Compound  Space group  Method  Remark  Result
NaOsF6  R-3  HSE06 hybrid DFT  -  enthalpy of formation -2.2 eV atom⁻¹
Ga4B3As7  R3m  AM05  doubtful: it includes the strain energy of another functional's geometry  enthalpy of formation 0.0 eV atom⁻¹
Zn4TaNbN6  Cm  HSE06 hybrid DFT  -  enthalpy of formation -0.5 eV atom⁻¹
MoAlGe  P3212  r2SCAN meta-GGA  -  density 7.257 g cm⁻³; average nearest-neighbor distance 2.618 Å; cell parameter a 4.819 Å; cell parameter along the c axis 6.674 Å; ⟨d_NN⟩ (Al site, 10-fold coordination) 2.719 Å